DFT results

Within r2SCAN+rVV10, a Cr atom (in C4CrO4; bonded to 4 C, and to 3 Ir of the surface) of reacted Cr(CO)6 (split into C4CrO4 (on Ir) and 2 × CO (on Ir)) on bare Ir(111) (coverage 0.98 per nm²) (remark: other products may be lower) is found to have a shortest Cr–C bond length of 1.85 Å, a length of the longest chromium–carbon bond of 2.00 Å, a shortest adsorbate–surface Cr–Ir distance of 2.47 Å, a longest Cr–Ir bond length to the surface of 2.80 Å and a height above the topmost non-hydrogen atom of the adsorbate-free surface of 2.1 Å.